Calculated properties

W (space group Im-3m), under [100] uniaxial compressive stress by DFT (r2SCAN) -> interatomic distance of the W-W neighbours stretched most by the load at 10% strain in compression 3.275 Å, interatomic distance of the W-W neighbours stretched most by the load at 10.9% strain in compression 3.293 Å, interatomic distance of the W-W neighbours stretched most by the load at 12% strain in compression 3.318 Å, interatomic distance of the W-W neighbours stretched most by the load at 14% strain in compression 3.392 Å